DFT results

When Cl at the Te position (Cl_Te) in tetragonal BiIn4Te2 (I41/amd) (1 in 8) is calculated with DFT (r2SCAN), the length of lattice vector c is 9.657 angstrom.

When In at the Ge position (In_Ge) in tetragonal Co2GeMg2 (P4/mbm) (25% In) is calculated with DFT (r2SCAN), the length of lattice vector c is 4.206 angstrom.

We ran r2SCAN+D3(BJ) on S substituting for Te in hexagonal GaTe (P63/mmc) (1 in 16) (remark: doubtful) and found that its length of lattice vector c is 16.96 angstrom.

When Nb at the Pt position (Nb_Pt) (4-fold site) in trigonal diplatinum silicide (P31m) (1 in 18) is calculated with DFT (PBEsol), the length of lattice vector c is 3.565 angstrom.

When Si at the In position (Si_In) (next to 4 Ga and 8 In) in tetragonal BiGaIn6 (P4/mmm) (1 in 24) is calculated with DFT (PBEsol) (remark: doubtful: the k-mesh, or the interpolation on it, may be too coarse), the length of lattice vector c is 8.289 angstrom.

When Ge at the Se position (Ge_Se) in chalcopyrite AGSe (1 in 16) is calculated with hybrid DFT (HSE06), the length of lattice vector c is 11.07 angstrom, the ⟨d⟩ from the doped site to its 4 NNs is 2.490 angstrom and the change in cell volume per atom is -0.478 %.

When Na at the Ti position (Na_Ti) (7-fold site) in tetragonal Se4Ti5 (I4/m) (6.67% Na) is calculated with DFT (r2SCAN), the length of lattice vector c is 3.553 angstrom, the ⟨d⟩ from the doped site to its 7 NNs is 2.788 angstrom and the change in cell volume per atom is 3.446 %.

We ran DFT (r2SCAN) on Sn at the Sb position (Sn_Sb) (site 3 of 3) in monoclinic AlAs2Ga4Sb3 (Cm) (1 in 9) (remark: doubtful) and found that its length of lattice vector c is 10.34 angstrom.

We ran DFT (PBEsol) on Ti at the Ca position (Ti_Ca) in tetragonal Ag4Al3Ca2Mg (P-4m2) (12.5% Ti) and found that its length of lattice vector c is 12.11 angstrom and its change in cell volume per atom is -4.938 %.

We ran hybrid DFT (HSE06) on S at the O position (S_O) (next to 2 Bi) in rhombohedral Bi6MoO12 (R-3) (8.33% S) and found that its length of lattice vector c is 9.357 angstrom, its ⟨d⟩ from the doped site to its 2 NNs is 2.695 angstrom and its change in cell volume per atom is 10.29 %.

When Si at the O position (Si_O) (site 3 of 4) in hexagonal yttrium indium oxide (P63cm) (1 in 18) is calculated with DFT (r2SCAN), the length of lattice vector c is 12.36 angstrom, the ⟨d⟩ from the doped site to its 4 NNs is 2.468 angstrom and the change in cell volume per atom is 5.189 %.

We ran DFT (r2SCAN) on monoclinic CaP2 (P21/m) (remark: doubtful: the cells may differ in a second way, such as a distortion that only some of them made, so their differences needn't come from the stated change) and found that its length of lattice vector c is 8.406 angstrom.